Task: estimate the DFT-HSE06 result for Mg₂YAu₂ (I4/mmm).
Answer: atomic volume 21.5 Å³ per atom

Q: What does SevenNet-l3i5 (machine-learned potential) give for In₃GaSbPAs₂ (Cm)?
A: The modulus of rigidity (Hill average) is 21.41 GPa, the E_VRH is 55.71 GPa, the highest phonon frequency at q = 0 for the cell used in the calculation is 299.8 1/cm, the In₃GaP₂As₂–In₃GaSb₂As₂ mixing energy (Cm endmembers as reference) is 18.72 meV atom⁻¹, the Poisson's ratio (Voigt–Reuss–Hill average) is 0.301 and the empirical Vickers hardness estimate is 3.233 GPa.

Q: What does DFT-r2SCAN give for Co₄PdPt₃ (I4/mmm)?
A: The minimum optical phonon frequency ω_min at the Γ point (imaginary modes negative) is 21.08 1/cm.

Task: estimate the r2SCAN+SOC result for Y₃PtGa₃Si₂ (P6̄2m).
Answer: atomic volume 19.3 Å³ per atom

Q: What does DFT-r2SCAN give for CsRb₃Na₄Se₂Te₂ (I4mm)?
A: The electron band mass is 0.26 m_e.

Q: What does LDA (VWN) give for V₆WSn (Pm3̄)?
A: The mean density of states in a window of roughly ±0.2 eV centred on EF is 0.874 states/eV per atom.

Q: What does PET-OMat-S (machine-learned potential) give for TiTaCN (P31m)?
A: The minimum optical phonon frequency ω_min at the Γ point (imaginary modes negative) is 123.1 1/cm.

Task: estimate the DFT-r2SCAN result for Pd4AuSn (C2/m).
Answer: distance from gold to the closest atom in its first coordination shell 2.814 Å and longest Au bond length in the first coordination shell 2.906 Å